DFT results

We ran r2SCAN on r2SCAN+rVV10 geometries on an F atom (in F4S, which has no bond to the surface; bonded to S; one of 2 alike) of reacted SF6 (split into F4S (with no bond to the surface) and 2 × F (on Si)) on Si(100)-(2×1) with one OH and one H coadsorbed on each dimer in a non-alternating arrangement along the row (adsorbed at an areal density of 0.85/nm²) (remark: other products may be lower) and found that its F Bader charge (ground state) is -0.66 e.